First-principles data

With GW (G0W0 from LDA), we obtain for ordered In0.5Al0.5Sb (space group P-4m2) (pressurized to 8 GPa) a calculated smallest valence-to-conduction band gap at the same k-point of 1.497 eV.
Calculations on ScInN2 (space group P4/nmm) with PBE yield a calculated smallest valence-to-conduction band gap at the same k-point of 0.629 eV.
Calculations on SnP (space group P63/mmc) (started as NiAs type) with PBE yield a V/N of 22 Å³ per atom.
With PBEsol, we obtain for a nanosheet of WMoS3Se (remark: doubtful) an electron affinity χ of 4.1 eV.
With GFN1-xTB (tight binding), we obtain for R8 Ge (under biaxial strain of -1.5% in the (11-20) plane) a D(E) averaged from about 0.2 eV below to about 0.2 eV above EF of 0.092 states/eV per atom, an E_strain of 3.561 meV/atom and a half-trace of the in-plane stress tensor (compression negative) of -1.716 GPa.
Calculations on Ge2SiN4 (space group P21/m) (under biaxial strain of -1.5% in the (001) plane) with PBEsol yield an E_strain of 6.704 meV/atom and a half-trace of the in-plane stress tensor (compression negative) of -6.033 GPa.
With WC, we obtain for FePdCo2 (space group I4/mmm) (under biaxial strain of +2.4% in the (001) plane) a net magnetization of 1.6 Bohr magnetons per atom.
With r²SCAN, we obtain for ordered Ni2Ge0.5Si0.5 (space group C2/m) (remark: doubtful: it includes the strain energy of another functional's geometry) an E_f of -0.3 eV per atom.